Calculated properties

antiferrodistortive SrTiO3, Tc incorporated on the Ti sublattice, charge -1, spin 1, about C2h symmetry, nucleus: Ti with 6 O at 1.92 to 1.99 Å, 3.9 Å from the atom with the most spin, mean of 2 alike by DD-PBE0 on HSE06 geometries (remark: some of the distortion may be the host's own) => net spin on the atom (in its Voronoi cell) 0.031 electrons
HfZrO4 (Pc, monoclinic), S incorporated on the O sublattice, polar orthorhombic phase, Hf and Zr in alternate (001) planes, charge -1, spin 1/2, on the O site with 1 Hf and 2 Zr at a mean 2.11 Å, about C1 symmetry, nucleus: Zr with 6 O at 2.10 to 2.38 Å and 1 S at 2.37 Å, with the most spin by HSE06 hybrid DFT => net spin on the atom (in its Voronoi cell) 0.391 electrons, net s spin on the atom (in its PAW sphere) 0.030 electrons, net d spin on the atom (in its PAW sphere) 0.290 electrons, net f spin on the atom (in its PAW sphere) 0.001 electrons